1. wurtzite GaN with Si on 12.5% of the cation sites and compensating vacancies on 4.17% of the cation sites, stress-free, one quasi-random Ga40Si6N48 cell, uniform polarization reversal through the layered hexagonal structure: HSE06 on r²SCAN+rVV10 geometries computed band gap Eg (at the transition state) 2.86 eV
2. F-terminated wurtzite ZnO(10-10) with 11.9 F/nm², top Zn atom (originally bonded to 4 F and 1 O) carrying 1 N2H4, 1.34 nm² surface cell: r²SCAN+rVV10 (remark: the surface is metastable, as it has a lower form) Bader charge of the Zn atom 1.44 e, Σq_Bader over the ligands 0.18 e, outward movement of the Zn atom 0.19 Å, smallest bond length linking the zinc atom to the surface 1.97 Å, CN of Zn to the surface (remaining bonds, excluding ligands) 4
3. dissociation of adsorbed SiH4 into adsorbed SiH3 and H on Mo/Si-terminated tetragonal MoSi2(110): RPBE//rev-vdW-DF2 (remark: not checked against measurements) ΔE_rxn (species adsorbed separately) 0.02 eV
4. the gas-phase dissociation α-terpinene⁺ → C7H9⁺ (SMILES CC1=CC=[C]CC1) + iPr, parent molecule: 1-isopropyl-4-methyl-1,3-cyclohexadiene: ωB97M-V//ωB97X-D3(BJ) (remark: not checked against measurements; a ground state's spin is unsure) dissociation energy D_0 4.34 eV